{"compound": "CsRe2P2", "space_group": "I4/mmm", "method": "LDA", "remark": "without LO-TO splitting", "top zone-centre optical mode [cm^-1]": 406}